- AlInMgO₄ (space group R3m, #160), +1.6% biaxial strain in the (0001) plane, other dimensions held: MACE-MPA-0 (machine-learned potential) strain energy 6.219 meV per atom, average in-plane stress (tensile positive) 5.176 GPa
- ordered Ge₀.₇₅Si₀.₂₅ (space group P6̄m2, #187): DFT-PBE lowest q = 0 optical phonon frequency ν_opt (minus sign if imaginary) 50.24 cm-1